Calculated properties

DFT-PBEsol run on TiSnO₄ [P2₁/c, No. 14] finished: formation energy = -2.32 eV per atom
DFT (LDA) run on Li₃Mo₂AlO₆ [C2/m, No. 12] finished: formation energy = -2.57 eV per atom
DFT-PBEsol run on CaHgF₄ [Cmmm, No. 65] finished: formation energy = -2.64 eV per atom
DFT-PBE run on C40 NbSi₂ [P6₄22, No. 181] finished: formation energy = -0.56 eV per atom; vs measured: formation enthalpy = -138.2 kJ/mol
DFT (LDA) run on MoSeTe [Cm], sheet, 1 layer (remark: doubtful: it includes the strain energy of another functional's geometry) finished: formation energy = -0.42 eV per atom
AM05 run on Pb3S2Se [C2/m] (remark: doubtful: it includes the strain energy of another functional's geometry) finished: formation energy = -0.51 eV per atom
DFT-PBEsol run on Hf₂TaC₃ [I4/mmm, No. 139] (remark: doubtful: it includes the strain energy of another functional's geometry) finished: formation energy = -0.93 eV per atom
BLYP run on LaYO3 [P3m1] (remark: doubtful: it includes the strain energy of another functional's geometry) finished: formation energy = -3.55 eV per atom
PET-OMat-S (machine-learned potential) run on GaAlPSb [P3m1, No. 156] finished: formation energy = -0.22 eV per atom
RPBE run on WC-type VN [P-6m2] (remark: doubtful: it includes the strain energy of another functional's geometry) finished: formation energy = -0.93 eV per atom; vs measured: VN (face centred cubic, Fm-3m): formation enthalpy = -218 kJ/mol
DFT-r2SCAN run on MoNbO₄ [P4̄2₁m, No. 113] (remark: doubtful: it includes the strain energy of another functional's geometry) finished: formation energy = -2.46 eV per atom
DFT-r2SCAN run on Pb₄S₂SeTe [C2/m, No. 12] finished: formation energy = -0.62 eV per atom
SevenNet-l3i5 (machine-learned potential) run on ScInAl2O6 [R3] finished: formation energy = -2.73 eV per atom
PBE+D3(BJ) run on InGaSe₂ [Cm, No. 8], free-standing 2D crystal, 1L finished: formation energy = -0.45 eV per atom
LAK run on Mg₂ZnCd₃O₆ [Cm, No. 8] (remark: doubtful: it includes the strain energy of another functional's geometry) finished: formation energy = -1.94 eV per atom
MACE-MPA-0 (machine-learned potential) run on Ca₂NH [P3̄m1, No. 164] finished: formation energy = -0.77 eV per atom